{"compound": "hexagonal ordered Hf2In0.5Ga0.5N", "space_group": "P-6m2", "system": "carbon atom occupying a nitrogen lattice site, 1 in every 8 substituted", "method": "MACE-MPA-0 (machine-learned potential)", "ΔE_sub [eV]": 1.28}
{"compound": "(110) monoclinic Zn2Mg3Sr4 surface", "space_group": "C2/m", "system": "t_film = 12.8 Å", "method": "r2SCAN meta-GGA", "surface energy γ [J/m2]": 0.67}
{"compound": "monoclinic Pb7MgS8", "space_group": "C2/m", "method": "DFT (PBEsol)", "cell volume per atom [Å³/atom]": 24.7}
{"compound": "Si", "space_group": "P21/m", "system": "(010) surface, 5.8 Å film, hydrogen-capped", "method": "HSE06 hybrid DFT", "calculated band gap [eV]": 3.05, "expt.": "bulk Si (crystalline, Fd-3m): band gap 1.1 eV"}
{"compound": "tetragonal Ni3PtSr2Sb4", "space_group": "P-4m2", "system": "neutral platinum-on-antimony antisite defect (site 2 of 3), 30-atom supercell, referenced to the pure elements", "method": "r2SCAN meta-GGA", "defect formation enthalpy ΔHf [eV]": 0.34}
{"compound": "Ga2ZnPt2", "system": "(100) film, around 14 Å in thickness, indices relative to the ordered structure's axes, outermost Ga exchanged for Sn", "method": "HISS", "DOS near EF (about ±0.2 eV) [states/eV per atom]": 0.213}
{"compound": "trigonal K2RbI3", "space_group": "P-3m1", "system": "neutral missing iodine atom (next to 3 K and 3 Rb), 24-site supercell", "method": "DFT-LDA", "remark": "doubtful: the moment doesn't fit the electron count, so bands are partly filled on this k-mesh", "calculated width of the largest electronic gap close to EF [eV]": 3.083, "calculated HOMO-LUMO gap [eV]": 0.000}
{"compound": "trigonal Nb5Ta4", "space_group": "P-3m1", "system": "hafnium atom occupying a tantalum lattice site (next to 8 Nb), 1 in every 16 substituted", "method": "HISS", "DOS near EF (about ±0.4 eV) [states/eV per atom]": 1.131}
{"compound": "SrZn3Ga9", "space_group": "P-1", "system": "neutral Sr interstitial, 26-atom cell, from the pure elements", "method": "WC", "remark": "doubtful: it includes the strain energy of another functional's geometry", "defect formation enthalpy ΔHf [eV]": 0.19}
{"compound": "monoclinic Al3PtCo2", "space_group": "P2/m", "method": "PET-OMat-S (machine-learned potential)", "bulk modulus B0 [GPa]": 170}
{"compound": "Cu3Sn", "space_group": "I4/mmm", "system": "neutral Sn vacancy, 32-atom cell", "method": "HISS", "remark": "doubtful", "DOS near EF (about ±0.4 eV) [states/eV per atom]": 0.162}
{"compound": "hexagonal W3V2N5", "space_group": "P-6m2", "system": "neutral missing vanadium atom, 40-site supercell", "method": "DFT (PBEsol)", "DOS near EF (about ±0.4 eV) [states/eV per atom]": 0.457}
{"compound": "trigonal Zn2IrY3Mg3", "space_group": "P31m", "method": "r2SCAN meta-GGA", "unit-cell edge length a [Å]": 7.247, "lattice parameter c [Å]": 4.388}
{"compound": "Fe2CoNi4", "space_group": "I4/mmm", "method": "r2SCAN+rVV10", "net magnetization [Bohr magnetons per atom]": 1.45}
{"compound": "(11-20) rhombohedral ordered Mg0.25Hg0.75Se0.25Te0.75 surface", "space_group": "R3m", "system": "t_film = 9.1 Å", "method": "HSE06 hybrid DFT", "electron affinity (EA) [eV]": 4.03}
{"compound": "hexagonal MoHfN2", "space_group": "P-6m2", "method": "PET-OMAD-S (machine-learned potential)", "bulk modulus B0 [GPa]": 289}